DFT results

Q: What does r2SCAN meta-GGA give for the Sb vacancy at the Al-core 30° Shockley partial in AlSb (aluminum antimonide) in F$\bar{4}$3m (Burgers vector 1/6⟨112⟩, line along ⟨110⟩, glide plane (111), core structure: glide set, with its core atoms paired along the line, one defect per 17.5 Å of line) (remark: not checked against measurements)?
A: The transition level above the bulk valence band (+1/-1, in the bulk) is 0.50 eV and the transition level above the bulk valence band (-1/-3, in the bulk) is 0.97 eV.

Task: estimate the r2SCAN meta-GGA result for the Se vacancy at the Zn-core 30° Shockley partial in ZnSe (zinc selenide) in F$\bar{4}$3m (Burgers vector 1/6⟨112⟩, line along ⟨110⟩, glide plane (111), core structure: glide set, unreconstructed, one defect per 16.0 Å of line) (remark: not checked against measurements).
Answer: transition level above the bulk valence band (0/-2, at the core) 1.18 eV and transition level above the bulk valence band (+2/0, in the bulk) 1.04 eV

Q: What does r2SCAN meta-GGA give for perfect 60° dislocation with an interstitial La at its core, in Si in Fd$\bar{3}$m (Burgers vector 1/2⟨110⟩, line along ⟨110⟩, glide plane (111), core structure: glide set, with a 5/7 ring and its core atoms paired along the line, one defect per 15.4 Å of line) (remark: not checked against measurements)?
A: The transition level above the bulk valence band (+1/0, in the bulk) is 0.43 eV and the transition level above the bulk valence band (0/-1, in the bulk) is 0.70 eV.

Task: estimate the HSE06 on r2SCAN geometries result for Mn_Ga substitutional defect in the Ga core of a pure-edge Lomer dislocation in GaAs (gallium arsenide) in F$\bar{4}$3m (Burgers vector 1/2⟨110⟩, line along ⟨110⟩, glide plane (001), core structure: 5/7 ring, one defect per 16.0 Å of line) (remark: not checked against measurements; includes the potential of a charged line, which depends on the cell; the crystal between the cell's cores is strongly sheared).
Answer: transition level above the bulk valence band (0/-1, at the core) 0.37 eV

Q: What does r2SCAN meta-GGA give for Cu on Al's site at the As core of the 30° Shockley partial in AlAs in F-43m (Burgers vector 1/6⟨112⟩, line along ⟨110⟩, glide plane (111), core structure: glide set, with its core atoms paired along the line, one defect per 16.1 Å of line) (remark: not checked against measurements)?
A: The transition level above the bulk valence band (+1/0, in the bulk) is 0.06 eV, the transition level above the bulk valence band (0/-1, in the bulk) is 0.41 eV and the transition level above the bulk valence band (-1/-2, in the bulk) is 0.95 eV.

Q: What does HSE06 on r2SCAN geometries give for interstitial Ni at the Ga core of the Lomer edge dislocation in GaP in F-43m (Burgers vector 1/2⟨110⟩, line along ⟨110⟩, glide plane (001), core structure: 5/7 ring, one defect per 15.4 Å of line) (remark: not checked against measurements; includes the potential of a charged line, which depends on the cell; the crystal between the cell's cores is strongly sheared)?
A: The transition level above the bulk valence band (+1/0, at the core) is 1.14 eV.

Q: What does r2SCAN meta-GGA give for Be_Si at the Si core of the 90° Shockley partial dislocation in SiC in F$\bar{4}$3m (Burgers vector 1/6⟨112⟩, line along ⟨110⟩, glide plane (111), core structure: glide set, with the double-period reconstruction, one defect per 12.3 Å of line) (remark: not checked against measurements)?
A: The transition level above the bulk valence band (+1/0, at the core) is 0.62 eV, the transition level above the bulk valence band (0/-1, in the bulk) is 0.18 eV and the transition level above the bulk valence band (-1/-2, in the bulk) is 0.92 eV.

Task: estimate the r2SCAN meta-GGA result for Be_i at a pure-edge threading dislocation with b = 1/3⟨11-20⟩ in AlN (aluminum nitride) in P6$_3$mc (Burgers vector 1/3⟨11-20⟩, line along [0001], glide plane (1-100), core structure: 4 ring, one defect per 10.0 Å of line) (remark: not checked against measurements).
Answer: transition level above the bulk valence band (+2/+1, at the core) 1.28 eV, transition level above the bulk valence band (+1/0, at the core) 1.61 eV, transition level above the bulk valence band (0/-1, at the core) 2.61 eV, transition level above the bulk valence band (+2/+1, in the bulk) 3.00 eV and transition level above the bulk valence band (+1/0, in the bulk) 3.88 eV